Simulation summary

carbon on the oxygen site with added fluorine near the interface of a-Al2O3 on a-InGaZnO4, distance from interface 2 into the amorphous InGaZnO4: 6.3 Å; r2SCAN (remark: one site in one model; includes a wider rearrangement of the stack; a lower state of another sort isn't counted; an unsure charge correction; its depth differs with its charge; not checked against measurements); binding energy of F relative to interstitial F at 6.3 Å into the amorphous InGaZnO4, positive for bound, EF at the a-InGaZnO4 VBM: 0.34 eV; Eb(F) referenced to F interstitial 6.3 Å inside a-InGaZnO4, bound > 0, EF = midgap of a-InGaZnO4: 0.34 eV; binding energy (positive if bound) relative to interstitial F 6.3 Å into the amorphous InGaZnO4, Fermi level at the CBM of amorphous InGaZnO4: 0.93 eV